First-principles data

r2SCAN meta-GGA predicts that a neutral interstitial F atom in NiSi3P4 (I-42m, #121) (32-atom host supercell) has a maximum host-atom displacement of 1.279 Å. GGA-PBE predicts that a neutral interstitial O atom in ordered Sc0.5Al0.5N (R-3m, #166) (28-atom host supercell) has a maximum host-atom displacement of 0.478 Å. GGA-PBE gives a neutral interstitial C atom in L12 PdAu3 (32-atom host supercell) a maximum host-atom displacement of 0.133 Å. GGA-PBEsol gives a neutral O self-interstitial in HfZrTi2O8 (Pmm2, #25) (48-atom host supercell) (remark: doubtful: the cells may differ in a second way, such as a distortion that only some of them made, so their differences needn't come from the stated change) a maximum host-atom displacement of 0.724 Å. GGA-PBEsol gives a neutral As interstitial in Ga2PAs (P3m1) (36-atom cell) a maximum host-atom displacement of 1.236 Å. GGA-PBEsol gives a neutral S vacancy (next to 1 Li) in Na6LiAgS4 (P-1, #2) (24-atom host supercell) a maximum host-atom displacement of 0.141 Å. GGA-PBE predicts that a neutral interstitial C atom in Co3NiSi8 (I4/mmm, #139) (24-atom host supercell) has a maximum host-atom displacement of 1.236 Å. r2SCAN meta-GGA gives a neutral N interstitial in Pt3PdSi4 (Pm) (32-atom cell) a maximum host-atom displacement of 0.635 Å.